Relaxed structures from a DFT study of Si on C's site near the interface of SiO2 on 4H-SiC(1-100)

They can include metastable forms and reference structures, such as a clean host or a free molecule. Learned potentials proposed many of the starting structures, and made any amorphous part.

A periodic cell (C79H4O69Si113, charge +2), relaxed in r2SCAN:
265
Lattice="12.3112 0 0 0 10.0772 0 -0.1149 0.7693 25.09" pbc="T T T"
Si 7.595 5.181 0.127
Si 4.464 5.332 0.12
C 4.55 7.202 0.107
O 8.782 1.983 0.183
C 7.749 7.071 0.185
C 1.473 7.203 0.22
H 3.012 10.041 0.158
Si 10.824 5.208 0.292
Si 1.481 5.321 0.294
C 10.765 7.064 0.347
Si 5.795 2.805 0.862
C 6.012 4.648 0.972
Si 6.113 7.728 1.007
Si 2.973 2.803 1.106
C 9.197 4.655 1.106
Si 3.035 7.778 1.109
C 6.102 9.595 1.103
Si 0.074 2.677 1.164
C 0.002 4.554 1.175
C 3.018 4.693 1.172
Si 9.227 7.68 1.206
Si 12.293 7.778 1.182
C 9.211 9.542 1.199
C 3.02 9.64 1.181
C 12.229 9.655 1.185
Si 9.579 2.934 1.278
Si 7.594 2.024 1.811
Si 1.498 0.2 2.047
Si 4.567 0.198 2.002
C 4.487 2.11 1.96
Si 10.736 0.148 2.112
C 1.543 2.091 2.054
C 10.867 2.06 2.116
Si 7.632 9.942 2.103
Si 6.101 5.215 2.848
C 6.156 7.106 2.831
Si 3.053 5.264 2.938
C -0.013 7.114 2.939
C 3.061 7.149 2.902
Si -0.001 5.217 2.958
Si 9.225 5.247 2.951
C 9.23 7.104 2.97
Si 1.548 2.717 3.836
Si 4.587 2.722 3.759
C 1.532 4.604 3.842
C 4.6 4.602 3.787
C 7.671 4.634 3.798
C 10.758 4.589 3.825
Si 7.67 7.677 3.847
Si 1.531 7.753 3.831
Si 4.611 7.752 3.775
C 1.513 9.642 3.82
C 4.608 9.649 3.786
Si 10.813 2.711 3.895
Si 10.772 7.734 3.857
C 7.677 9.546 3.89
C 10.753 9.626 3.864
Si 7.774 2.811 4.012
C 6.17 2.071 4.612
Si -0.004 0.184 4.745
Si 3.066 0.187 4.704
Si 6.139 0.162 4.705
C 0.02 2.082 4.737
C 3.086 2.084 4.692
Si 9.22 0.157 4.755
C 9.272 2.068 4.757
Si 1.528 5.232 5.628
Si 4.605 5.229 5.581
Si 7.681 5.24 5.629
Si 10.765 5.229 5.624
C 1.529 7.125 5.606
C 4.617 7.126 5.56
C 7.685 7.105 5.616
C 10.767 7.117 5.618
Si 0.001 2.71 6.518
Si 3.071 2.709 6.476
Si 6.16 2.709 6.473
C -0.017 4.597 6.507
C 3.076 4.598 6.49
C 6.139 4.586 6.458
C 9.229 4.59 6.492
Si -0.008 7.743 6.521
Si 3.076 7.743 6.489
Si 6.144 7.745 6.487
Si 9.23 7.74 6.515
C -0.01 9.63 6.506
C 3.066 9.632 6.475
C 6.147 9.636 6.477
C 9.232 9.628 6.514
Si 9.256 2.705 6.551
C 4.621 2.074 7.311
C 1.533 2.08 7.366
C 7.691 2.077 7.355
C 10.788 2.085 7.421
Si 1.531 10.262 7.391
Si 4.606 10.255 7.364
Si 7.688 10.258 7.387
Si 10.775 10.262 7.419
Si 6.139 5.224 8.25
C 6.159 7.116 8.245
Si -0.027 5.228 8.303
Si 3.074 5.224 8.292
Si 9.23 5.23 8.29
C -0.019 7.119 8.296
C 3.08 7.118 8.268
C 9.231 7.12 8.279
Si 1.514 2.699 9.146
Si 4.62 2.706 9.091
Si 7.683 2.708 9.145
C 7.674 4.594 9.103
C 4.614 9.616 9.124
C 7.697 9.632 9.149
Si 10.779 2.714 9.219
C 1.513 4.588 9.155
C 4.627 4.592 9.168
C 10.749 4.605 9.223
Si 1.534 7.744 9.168
Si 4.637 7.731 9.155
Si 7.692 7.747 9.167
Si 10.751 7.748 9.205
C 1.522 9.63 9.161
C 10.775 9.636 9.186
C 3.08 2.046 9.916
C 6.13 2.069 9.965
C 9.216 2.079 10.032
Si 3.08 10.226 10.024
Si 6.145 10.262 10.009
C 0.011 2.098 10.121
Si -0.002 10.271 10.101
Si 9.234 10.272 10.064
Si 1.504 5.235 10.933
Si 7.663 5.235 10.863
C 1.538 7.126 10.938
C 4.68 7.112 10.932
C 7.697 7.132 10.942
Si 4.665 5.219 10.997
Si 10.738 5.259 11.041
C 10.729 7.15 11.005
Si 3.06 2.699 11.625
Si 6.084 2.675 11.73
Si 9.228 2.685 11.816
C 3.054 4.586 11.752
C 9.138 4.561 11.788
Si 3.128 7.696 11.789
Si -0.01 7.766 11.823
Si 6.188 7.799 11.841
C 3.091 9.567 11.802
C 6.154 9.673 11.77
C 9.235 9.693 11.845
Si 0.006 2.756 11.947
C 6.222 4.548 11.865
C -0.024 4.65 11.935
Si 9.191 7.816 11.891
C -0.003 9.627 11.888
C 4.535 2.085 12.6
C 7.621 2.113 12.643
C 1.632 2.047 12.656
C 10.755 2.086 12.727
Si 1.583 10.22 12.702
Si 4.609 10.273 12.668
Si 7.663 10.324 12.69
Si 10.776 10.29 12.803
O 8.708 4.944 13.156
O 3.303 6.921 13.237
O -0.047 7.107 13.321
Si 7.166 4.448 13.544
Si 3.009 5.33 13.469
O 6.392 7.483 13.463
O 8.982 7.555 13.516
Si 0.099 5.508 13.627
H 10.685 2.475 13.754
O 7.318 2.832 13.893
O 2.142 2.521 13.952
Si 3.786 2.767 14.141
H 4.643 9.81 14.07
O 1.579 5.241 14.205
O 1.725 9.711 14.227
O 7.618 9.709 14.198
O 4.027 4.395 14.332
Si 7.661 8.078 14.348
O 10.822 9.813 14.365
O 11.377 5.086 14.787
O 6.658 5.12 14.884
O 4.216 2.059 15.5
O 2.784 7.733 15.737
Si 1.75 8.99 15.673
O 7.644 7.794 15.937
Si 11.181 9.401 15.898
O 0.226 8.506 15.963
O 11.005 3.097 16.44
Si 11.32 4.684 16.354
Si 6.097 5.157 16.401
O 5.057 6.4 16.461
O 9.941 8.679 16.606
O 11.515 0.612 16.793
Si 3.969 7.517 16.836
O 2.266 10.091 16.758
Si 4.194 2.826 16.929
O 5.482 3.775 16.973
O 2.947 3.849 17.072
O 0.438 4.935 17.114
O 10.105 5.46 17.066
O 4.607 9.013 17.115
Si 8.494 8.347 17.242
O 7.397 5.278 17.305
Si 11.685 2.036 17.454
O 0.919 2.429 17.715
Si 3.57 10.143 17.733
Si 1.523 3.932 17.808
O 4.156 1.565 17.951
Si 8.795 5.541 18.01
O 7.743 9.632 17.952
O 3.212 7.09 18.215
O 8.677 7.149 18.357
O 11.004 2.141 18.913
O 8.91 4.371 19.152
O 3.159 9.585 19.204
O 1.795 4.355 19.347
Si 3.299 8.003 19.549
Si 7.987 10.212 19.476
O 9.562 9.797 19.603
O 7.871 1.794 19.769
O 4.789 7.751 20.133
Si 8.563 3.245 20.291
O 11.652 8.154 20.337
Si 11.267 2.16 20.506
O 2.058 7.602 20.488
O 6.983 9.328 20.468
Si 10.652 9.391 20.712
Si 1.177 4.342 20.83
O 0.186 3.078 20.997
Si 0.571 7.336 21.049
Si 6.086 8.066 21.029
O 11.528 10.72 21.033
O 9.893 2.778 21.1
O 0.349 5.73 21.051
O 6.948 6.694 21.22
O 7.801 4.187 21.427
O 2.402 4.148 21.919
O 9.656 9.042 21.946
Si 7.814 5.659 22.117
O 9.24 6.464 22.378
O 5.456 8.295 22.51
O 0.547 7.882 22.571
Si 9.354 7.948 23.049
O 2.867 8.97 23.077
Si 2.698 4.514 23.451
Si 4.41 8.901 23.548
Si 1.34 8.799 23.608
O 4.057 5.415 23.728
O 7.328 5.439 23.681
O 0.668 10.31 23.66
O 4.898 10.461 23.672
O 7.585 0.959 23.88
O 1.429 5.444 23.893
O 7.981 8.296 23.907
O 10.4 1.112 23.972
H 10.727 5.497 23.991
O 10.616 8.242 24.053
Si 6.06 1.11 24.496
O 5.699 2.713 24.548
Si 11.952 1.084 24.568
O 2.796 3.28 24.557
Si 8.966 1.131 24.697
O -0.081 2.701 24.777

A periodic cell (C79H4O69Si113, charge +3, net moment 1 μB), relaxed in r2SCAN:
265
Lattice="12.3112 0 0 0 10.0772 0 -0.1149 0.7693 25.09" pbc="T T T"
Si 7.592 5.184 0.123
Si 4.463 5.335 0.117
C 4.549 7.204 0.105
O 8.776 1.983 0.202
C 7.748 7.073 0.183
C 1.474 7.204 0.218
H 3.012 10.043 0.156
Si 10.827 5.211 0.287
Si 1.483 5.323 0.291
C 10.765 7.067 0.345
Si 5.793 2.808 0.857
C 6.011 4.65 0.973
Si 6.111 7.73 1.003
Si 2.975 2.805 1.104
C 9.197 4.659 1.105
Si 3.035 7.78 1.105
C 6.101 9.596 1.1
Si 0.079 2.68 1.161
C 0.002 4.555 1.175
C 3.018 4.695 1.172
Si 9.226 7.68 1.204
Si 12.295 7.779 1.178
C 9.211 9.542 1.199
C 3.021 9.642 1.18
C 12.23 9.657 1.183
Si 9.597 2.944 1.271
Si 7.6 2.022 1.786
Si 1.499 0.201 2.043
Si 4.568 0.2 1.998
C 4.49 2.112 1.961
Si 10.737 0.148 2.108
C 1.546 2.092 2.055
C 10.87 2.06 2.117
Si 7.631 9.943 2.099
Si 6.1 5.217 2.844
C 6.156 7.108 2.83
Si 9.225 5.249 2.948
Si 3.053 5.266 2.935
C -0.013 7.116 2.938
C 3.061 7.151 2.901
Si 0 5.219 2.954
C 9.23 7.106 2.97
Si 1.55 2.719 3.833
Si 4.589 2.724 3.756
C 1.531 4.605 3.843
C 4.601 4.604 3.787
C 7.672 4.635 3.796
C 10.758 4.59 3.825
Si 7.67 7.68 3.842
Si 1.531 7.755 3.826
Si 4.611 7.755 3.77
C 1.514 9.643 3.82
C 4.608 9.651 3.786
Si 10.815 2.712 3.892
Si 10.773 7.735 3.852
C 7.677 9.549 3.889
C 10.754 9.627 3.863
Si 7.776 2.807 3.988
C 6.172 2.075 4.616
Si -0.003 0.185 4.739
Si 3.067 0.189 4.7
Si 6.139 0.167 4.7
Si 9.221 0.159 4.748
C 0.021 2.083 4.738
C 3.088 2.086 4.694
C 9.272 2.07 4.755
Si 1.528 5.234 5.623
Si 4.605 5.232 5.576
Si 7.68 5.24 5.62
Si 10.765 5.231 5.618
C 1.529 7.126 5.607
C 4.616 7.129 5.561
C 7.684 7.107 5.615
C 10.767 7.118 5.617
Si 0.004 2.71 6.512
Si 3.072 2.711 6.471
Si 6.159 2.71 6.461
Si 9.256 2.706 6.541
C -0.019 4.598 6.509
C 3.076 4.6 6.492
C 6.139 4.589 6.459
C 9.229 4.592 6.493
Si -0.007 7.744 6.515
Si 3.077 7.746 6.485
Si 6.143 7.748 6.48
Si 9.229 7.742 6.506
C -0.008 9.63 6.506
C 3.068 9.634 6.477
C 6.148 9.639 6.477
C 9.232 9.629 6.513
C 4.622 2.079 7.314
C 1.533 2.081 7.368
C 7.691 2.08 7.355
C 10.788 2.083 7.419
Si 1.533 10.263 7.387
Si 4.607 10.259 7.36
Si 7.689 10.261 7.379
Si 10.777 10.259 7.411
Si 6.134 5.229 8.241
C 6.159 7.121 8.245
Si -0.024 5.23 8.297
Si 3.072 5.228 8.287
Si 9.228 5.232 8.281
C -0.019 7.119 8.297
C 3.08 7.122 8.27
C 9.229 7.121 8.277
Si 1.517 2.699 9.142
Si 4.614 2.711 9.083
Si 7.68 2.712 9.133
C 7.671 4.596 9.107
C 4.618 9.622 9.127
Si 10.791 2.71 9.203
C 1.51 4.588 9.158
C 4.626 4.599 9.172
C 10.743 4.599 9.227
Si 1.534 7.745 9.166
Si 4.637 7.738 9.151
Si 10.75 7.743 9.197
Si 7.691 7.751 9.157
C 1.526 9.631 9.163
C 7.699 9.639 9.15
C 10.779 9.632 9.187
C 3.081 2.05 9.923
C 6.131 2.077 9.965
C 9.219 2.081 10.03
Si 3.082 10.229 10.025
Si 6.148 10.269 10.005
C 0.013 2.094 10.123
Si 0.003 10.265 10.099
Si 9.242 10.263 10.055
Si 7.639 5.246 10.849
Si 1.504 5.237 10.931
C 1.536 7.126 10.941
C 4.681 7.125 10.935
C 7.694 7.138 10.94
Si 4.645 5.234 10.992
Si 10.758 5.244 11.031
C 10.723 7.136 11.006
Si 3.055 2.705 11.628
Si 6.058 2.691 11.71
Si 9.269 2.657 11.787
C 3.047 4.592 11.758
C 9.093 4.565 11.829
Si 3.125 7.703 11.794
Si -0.008 7.757 11.828
Si 6.189 7.807 11.846
C 3.097 9.573 11.806
C 6.163 9.695 11.777
C 9.247 9.689 11.844
Si 0.017 2.75 11.941
C -0.029 4.641 11.943
C 6.209 4.562 11.873
Si 9.191 7.809 11.889
C 0.001 9.62 11.888
C 4.534 2.096 12.609
C 1.633 2.043 12.666
C 7.597 2.135 12.657
C 10.752 2.076 12.732
Si 1.588 10.213 12.71
Si 4.608 10.282 12.678
Si 7.692 10.307 12.692
Si 10.793 10.271 12.811
O 8.716 4.908 13.167
O 3.303 6.928 13.24
O -0.057 7.101 13.324
Si 7.118 4.493 13.538
Si 3.003 5.341 13.476
O 6.398 7.482 13.465
O 8.976 7.528 13.51
Si 0.091 5.505 13.641
H 10.677 2.473 13.756
O 7.429 2.856 13.856
O 2.136 2.519 13.959
H 4.653 9.821 14.079
Si 3.775 2.776 14.156
O 1.574 5.242 14.208
O 1.728 9.702 14.231
O 7.641 9.705 14.199
O 4.024 4.403 14.331
Si 7.667 8.071 14.36
O 10.823 9.806 14.368
O 11.365 5.075 14.787
O 6.638 5.098 14.901
O 4.232 2.07 15.503
O 2.786 7.727 15.74
Si 1.752 8.983 15.683
O 7.644 7.788 15.942
Si 11.183 9.394 15.91
O 0.226 8.498 15.961
O 11 3.091 16.44
Si 11.317 4.677 16.363
Si 6.09 5.156 16.435
O 5.057 6.4 16.471
O 9.935 8.67 16.599
O 11.513 0.61 16.792
Si 3.964 7.515 16.849
O 2.265 10.089 16.76
Si 4.191 2.824 16.946
O 5.481 3.771 16.996
O 2.944 3.846 17.067
O 0.44 4.931 17.106
O 10.107 5.461 17.07
O 4.603 9.011 17.121
O 7.41 5.276 17.299
Si 8.495 8.344 17.256
Si 11.683 2.032 17.46
O 0.918 2.426 17.707
Si 3.564 10.136 17.745
Si 1.52 3.929 17.811
O 4.15 1.559 17.957
Si 8.802 5.537 18.023
O 7.742 9.63 17.951
O 3.205 7.085 18.221
O 8.677 7.144 18.365
O 11.004 2.139 18.917
O 8.912 4.364 19.155
O 3.149 9.578 19.211
O 1.792 4.352 19.346
Si 7.988 10.209 19.481
Si 3.295 7.996 19.561
O 9.563 9.79 19.597
O 7.873 1.79 19.771
O 4.789 7.748 20.131
Si 8.564 3.239 20.299
O 11.649 8.146 20.337
Si 11.27 2.154 20.512
O 2.055 7.591 20.497
O 6.983 9.324 20.467
Si 10.651 9.385 20.711
Si 1.176 4.338 20.833
O 0.19 3.071 20.998
Si 6.086 8.062 21.03
O 11.529 10.713 21.031
O 9.896 2.772 21.105
O 0.344 5.723 21.053
Si 0.566 7.328 21.054
O 6.949 6.691 21.218
O 7.804 4.184 21.43
O 2.404 4.146 21.917
O 9.652 9.044 21.944
Si 7.813 5.657 22.118
O 9.238 6.464 22.385
O 5.455 8.29 22.51
O 0.541 7.878 22.574
Si 9.351 7.951 23.048
O 2.865 8.968 23.073
Si 2.699 4.512 23.449
Si 4.408 8.901 23.544
Si 1.338 8.799 23.604
O 4.058 5.414 23.729
O 7.324 5.437 23.681
O 0.667 10.31 23.658
O 4.897 10.46 23.667
O 7.584 0.969 23.879
O 1.43 5.442 23.892
O 7.978 8.303 23.908
O 10.4 1.121 23.973
H 10.728 5.495 23.987
O 10.612 8.249 24.053
Si 6.056 1.113 24.49
O 5.692 2.715 24.544
Si 11.953 1.087 24.564
O 2.796 3.28 24.558
Si 8.966 1.127 24.695
O -0.079 2.703 24.777

A periodic cell (C79H4O69Si113, charge +4), relaxed in r2SCAN:
265
Lattice="12.3112 0 0 0 10.0772 0 -0.1149 0.7693 25.09" pbc="T T T"
Si 7.59 5.185 0.117
Si 4.462 5.336 0.112
C 4.55 7.205 0.102
O 8.775 1.987 0.206
C 7.751 7.075 0.175
C 1.474 7.206 0.215
H 3.013 10.045 0.152
Si 10.828 5.211 0.278
Si 1.484 5.325 0.284
C 10.765 7.069 0.336
Si 5.791 2.81 0.849
C 6.011 4.653 0.972
Si 6.109 7.733 0.999
Si 2.976 2.809 1.1
C 9.196 4.663 1.103
Si 3.035 7.783 1.101
C 6.102 9.6 1.096
Si 0.082 2.683 1.155
C 0.003 4.559 1.172
C 3.019 4.698 1.171
Si 9.224 7.686 1.202
Si 12.297 7.785 1.173
C 9.213 9.546 1.195
C 3.022 9.645 1.177
C 12.231 9.66 1.179
Si 9.608 2.951 1.261
Si 7.604 2.026 1.771
Si 1.5 0.205 2.039
Si 4.568 0.204 1.993
C 4.492 2.115 1.96
Si 10.739 0.152 2.102
C 1.547 2.096 2.054
C 10.873 2.063 2.114
Si 7.63 9.945 2.094
Si 6.099 5.22 2.839
C 6.156 7.113 2.828
Si 0 5.223 2.949
Si 3.053 5.27 2.93
Si 9.224 5.252 2.943
C -0.013 7.119 2.935
C 3.062 7.155 2.9
C 9.23 7.11 2.967
Si 1.551 2.723 3.829
Si 4.59 2.728 3.753
C 1.531 4.609 3.841
C 4.601 4.608 3.787
C 7.672 4.638 3.793
C 10.758 4.595 3.822
Si 7.668 7.685 3.838
Si 10.773 7.74 3.847
Si 1.531 7.759 3.821
Si 4.61 7.759 3.766
C 1.515 9.647 3.818
C 4.609 9.656 3.784
Si 10.814 2.717 3.887
C 7.678 9.555 3.886
C 10.755 9.631 3.861
Si 7.776 2.808 3.974
C 6.172 2.081 4.617
Si -0.003 0.189 4.735
Si 3.067 0.194 4.696
Si 6.139 0.173 4.697
Si 9.221 0.165 4.743
C 0.021 2.087 4.736
C 3.088 2.091 4.693
C 9.272 2.075 4.751
Si 1.528 5.239 5.617
Si 4.605 5.237 5.572
Si 7.678 5.244 5.612
Si 10.764 5.236 5.611
C 1.529 7.131 5.606
C 4.616 7.133 5.56
C 7.684 7.112 5.613
C 10.766 7.122 5.615
Si 0.004 2.714 6.505
Si 3.071 2.716 6.466
Si 6.158 2.715 6.455
Si 9.254 2.711 6.532
C -0.02 4.601 6.507
C 3.075 4.604 6.492
C 6.139 4.594 6.46
C 9.228 4.596 6.49
Si -0.008 7.748 6.511
Si 9.228 7.747 6.502
Si 3.076 7.751 6.482
Si 6.142 7.754 6.477
C -0.009 9.635 6.505
C 3.069 9.639 6.477
C 6.148 9.645 6.477
C 9.232 9.634 6.511
C 4.622 2.085 7.317
C 1.533 2.084 7.367
C 7.691 2.086 7.354
C 10.787 2.087 7.417
Si 1.532 10.266 7.385
Si 4.607 10.266 7.359
Si 7.689 10.267 7.377
Si 10.775 10.263 7.408
Si 6.135 5.237 8.238
C 6.159 7.127 8.246
Si -0.023 5.236 8.288
Si 3.072 5.235 8.281
Si 9.226 5.24 8.272
C -0.019 7.122 8.295
C 3.08 7.127 8.271
C 9.228 7.126 8.275
Si 1.516 2.704 9.134
Si 4.613 2.719 9.079
Si 7.681 2.719 9.126
C 7.673 4.603 9.111
C 4.619 9.629 9.131
Si 10.793 2.714 9.192
C 1.508 4.591 9.159
C 4.626 4.605 9.174
C 10.742 4.6 9.226
Si 1.533 7.749 9.165
Si 4.636 7.744 9.152
Si 10.749 7.747 9.194
Si 7.691 7.758 9.157
C 1.525 9.635 9.164
C 7.699 9.646 9.152
C 10.778 9.635 9.187
C 3.079 2.055 9.927
C 6.133 2.083 9.966
C 9.218 2.082 10.031
Si 3.08 10.235 10.028
Si 6.15 10.276 10.01
C 0.012 2.094 10.125
Si 0.002 10.264 10.102
Si 9.244 10.265 10.059
Si 7.645 5.26 10.849
Si 1.502 5.243 10.927
C 1.533 7.129 10.941
C 4.681 7.134 10.939
C 7.693 7.146 10.94
Si 4.645 5.243 10.99
Si 10.76 5.251 11.019
C 10.721 7.135 11.002
Si 3.054 2.719 11.625
Si 6.056 2.706 11.702
Si 9.285 2.67 11.775
C 3.046 4.599 11.761
C 9.087 4.554 11.837
Si 3.12 7.707 11.797
Si -0.012 7.753 11.833
C 3.096 9.581 11.808
C 6.162 9.703 11.784
C 9.246 9.689 11.848
Si 0.011 2.753 11.929
C -0.034 4.636 11.945
C 6.216 4.567 11.878
Si 6.19 7.812 11.853
Si 9.19 7.808 11.895
C -0.002 9.616 11.891
C 4.533 2.104 12.61
C 1.642 2.038 12.686
C 7.587 2.126 12.687
C 10.748 2.063 12.745
Si 1.578 10.201 12.728
Si 4.607 10.288 12.688
Si 7.697 10.303 12.716
Si 10.793 10.261 12.829
O 8.724 4.899 13.178
O 3.297 6.935 13.242
O 12.248 7.095 13.325
Si 7.126 4.504 13.548
Si 2.999 5.35 13.483
O 6.401 7.477 13.467
O 8.977 7.522 13.512
Si 0.082 5.501 13.651
H 10.68 2.472 13.765
O 7.426 2.853 13.856
O 2.135 2.507 13.964
H 4.649 9.832 14.09
Si 3.779 2.786 14.166
O 1.569 5.234 14.205
O 1.728 9.683 14.237
O 7.643 9.692 14.213
O 4.021 4.41 14.331
Si 7.67 8.057 14.374
O 10.825 9.792 14.377
O 11.356 5.064 14.789
O 6.632 5.091 14.908
O 4.241 2.071 15.501
O 2.786 7.711 15.746
Si 1.751 8.966 15.698
Si 11.182 9.38 15.926
O 7.644 7.77 15.951
O 0.224 8.482 15.965
O 11.001 3.077 16.436
Si 11.316 4.665 16.37
Si 6.092 5.149 16.452
O 5.058 6.39 16.48
O 9.931 8.656 16.601
O 11.515 0.598 16.798
O 2.265 10.079 16.763
Si 3.963 7.504 16.861
Si 4.193 2.816 16.956
O 5.484 3.761 17.003
O 2.943 3.835 17.062
O 0.444 4.921 17.098
O 10.109 5.451 17.076
O 4.6 9.001 17.124
O 7.419 5.265 17.301
Si 8.493 8.332 17.269
Si 11.683 2.023 17.465
O 0.92 2.417 17.706
Si 1.52 3.92 17.812
Si 3.563 10.124 17.753
O 4.151 1.547 17.957
Si 8.806 5.526 18.034
O 7.738 9.62 17.953
O 3.201 7.076 18.23
O 8.679 7.133 18.375
O 11.003 2.136 18.918
O 8.916 4.354 19.163
O 3.145 9.568 19.217
O 1.791 4.347 19.344
Si 7.989 10.203 19.483
Si 3.293 7.986 19.57
O 9.564 9.782 19.591
O 7.874 1.781 19.773
O 4.79 7.742 20.134
Si 8.566 3.227 20.305
O 11.648 8.136 20.334
Si 11.271 2.147 20.514
O 2.056 7.582 20.509
O 6.986 9.316 20.469
Si 10.654 9.378 20.704
Si 1.175 4.331 20.832
O 0.192 3.063 20.999
Si 6.088 8.055 21.029
O 11.533 10.704 21.028
O 9.897 2.759 21.111
O 0.342 5.714 21.056
Si 0.563 7.32 21.055
O 6.952 6.684 21.216
O 7.805 4.173 21.435
O 2.406 4.142 21.914
O 9.653 9.041 21.939
Si 7.811 5.648 22.114
O 9.235 6.457 22.392
O 5.462 8.283 22.512
O 0.532 7.875 22.577
Si 9.348 7.948 23.038
O 2.866 8.963 23.069
Si 2.701 4.51 23.443
Si 4.41 8.899 23.535
Si 1.339 8.8 23.595
O 4.06 5.413 23.728
O 7.319 5.432 23.68
O 0.67 10.311 23.655
O 4.896 10.459 23.663
O 7.584 0.975 23.875
O 1.433 5.441 23.89
O 7.982 8.312 23.91
O 10.402 1.126 23.97
H 10.73 5.49 23.98
O 10.605 8.253 24.053
Si 6.054 1.116 24.481
O 5.688 2.717 24.538
Si 11.956 1.09 24.557
O 2.797 3.28 24.558
Si 8.967 1.128 24.687
O -0.077 2.706 24.774
